TiV3In2 (space group Amm2) by LDA (remark: doubtful: it includes the strain energy of another functional's geometry) => formation energy 0.01 eV/atom
PbCd3SeS3 (space group Cm) by r²SCAN => transverse speed of sound in a polycrystal 1.480 km/s, elastic Debye temperature 165.3 K
CsLi2BiBr6 (space group R-3, no. 148), Ge dopant on a Bi site, substituted fraction x = 1/4 by r²SCAN+rVV10 => substitution energy 1.56 eV
Pd4AgSn (space group C2/m), (100) surface, 16.8 Å film by r²SCAN => density of states within about 0.2 eV of the Fermi level 0.421 states/eV per atom
ordered Zr0.5Ti0.5B2(11-20) (space group P6/mmm, no. 191), film 4.6 angstroms in thickness by r²SCAN+D3(BJ) => work function 4.21 eV
La3CSb (space group Pm-3m, no. 221), Y dopant on a La site, substituted fraction x = 1/24 by r²SCAN => density of states within about 0.4 eV of the Fermi level 0.673 states/eV per atom
Hg3STe2(100) (space group I-4m2, no. 119), film 8.9 angstroms in thickness by N12-SX => ionization energy 5.21 eV
Fe4PdPt4 (space group I4/mmm) by EAM (force field) => elastic Debye temperature 281.6 K